vdW-DF3-opt2 gives Ti4CoNi3 [P-1] (P-1 order with 50% unlike pairs) (remark: doubtful: it includes the strain energy of another functional's geometry) an energy per atom referenced to the Cm-ordered phase with 50% unlike pairs of -2.660 meV/atom.

SCAN+rVV10 gives AlGa2Sb2P [Imm2, no. 44] a computed bandgap energy of 0.8 eV.

PBEsol gives NiCsO2 [Cmcm, no. 63] (AFM stacking of FM (001) layers) a cell volume per atom of 21 Å³ per atom.

PBEsol predicts that Zr6HfN7 [R-3m, no. 166] has a cell volume per atom of 12 Å³ per atom.

LAK predicts that Zr2SrBaO6 [Pmma, no. 51] (67% unlike-species pairs, Pmma ordering) (remark: doubtful: it includes the strain energy of another functional's geometry) has a formation energy from the elements of -3.6 eV/atom.

HSE06 gives Na2KP [R3m, no. 160] a formation energy from the elements of -0.3 eV/atom.

r²SCAN predicts that W3GaC2 [P63/mmc] has a cell volume per atom of 12 Å³ per atom.

PBEsol gives AlHg5Ag4 [P4/mmm, no. 123] a near-Fermi-level density of states (DOS, window half-width ≈ 0.2 eV) of 0.285 states/eV per atom.

SCAN predicts that NiNbTiSi3 [Amm2, no. 38] (remark: doubtful: it includes the strain energy of another functional's geometry) has a formation energy from the elements of -0.4 eV/atom.

MACE-MPA-0+D3(BJ) (machine-learned potential) gives K2HgTiSe4 [I-42m] a cell volume per atom of 27 Å³ per atom.

PET-OMat-S (machine-learned potential) predicts that CuAg3Si2Se6 [P1] has a cell volume per atom of 24 Å³ per atom.

r²SCAN gives La4Cu4O4SSe3 [P4mm] (+1.6% uniaxial strain along [110], other dimensions held) a CBM effective mass of 0.57 m0.

HSE06 gives Sn2BiScBa2O9 [Cmmm, no. 65] (remark: doubtful: it includes the strain energy of another functional's geometry) a formation energy from the elements of -2.3 eV/atom.

LDA gives Mo3Al [Fm-3m, no. 225] (remark: without LO-TO splitting) a highest-frequency Γ mode without LO–TO splitting of 335 cm⁻¹.

r2SCAN+rVV10 gives La3S4 [R-3m] a formation energy from the elements of -2.4 eV/atom. Measurements on La3S4 (I-43d) find a formation enthalpy of -401 kcal/mol (298 K).

rVV10 predicts that InV5 [Cmmm, no. 65] has a near-Fermi-level density of states (DOS, window half-width ≈ 0.2 eV) of 0.835 states/eV per atom.